Computed values

r2SCAN meta-GGA gives Nb4N5 (space group I4/m) a Bader partial charge averaged over Nb sites of 2.07 e and a Bader partial charge averaged over N sites of -1.66 e.

r2SCAN+rVV10 gives BaTb2S4 (space group Pnma) a Bader partial charge averaged over Ba sites of 1.48 e, a Bader partial charge averaged over Tb sites of 1.97 e and a Bader partial charge averaged over S sites of -1.35 e.

r2SCAN+U predicts that Fe13O15 (space group P-1) has a Bader partial charge averaged over Fe sites of 1.57 e and a Bader partial charge averaged over O sites of -1.36 e.

r2SCAN+rVV10 predicts that K2SiS3 (space group P-1) has a Bader partial charge averaged over K sites of 0.83 e, a Bader partial charge averaged over Si sites of 2.68 e and a Bader partial charge averaged over S sites of -1.45 e.